DFT results

Crystal  System  Theory  Remark  Result
HF₂⁻-induced rupture of the Ge–Ge bond in the model germanium cluster GeH₂(GeH₃)-GeH₃ in water with NH₄⁺ present  adduct-free direct pathway, 1 M etchant as a preformed complex, 3 added explicit waters  r²SCAN-D4/SMD//B3LYP-D4  this method missed its lab check; no saddle was found, so a constrained structure stands in for it; in ωB97M-V/SMD it lies below a neighboring minimum, so is no barrier from that side  G(TS1) − G(separated reactants) for Ge–F formation, Ge–Ge cleavage and H transfer at 25 °C 151.4 kJ/mol; Gibbs free energy of TS2 (Ge–F bond formation) relative to the separated reactants at 25 °C 150.1 kJ/mol
cleavage of the Si-N bond in SiF₃-N(SiH₃)₂ (a Si3N4 model cluster) by aqueous F⁻  3 additional explicit water molecules, 1 M etchant, associative mechanism  DLPNO-CCSD(T)/CBS//B3LYP-D4 plus ωB97M-V/SMD solvation  this method missed its lab check; no saddle was found, so a constrained structure stands in for it; in ωB97M-V/SMD it lies below a neighboring minimum, so is no barrier from that side  Gibbs energy of activation Δ‡G for TS1 measured from the isolated reactants (formation of the Si-F bond, 25 °C) 36.8 kJ/mol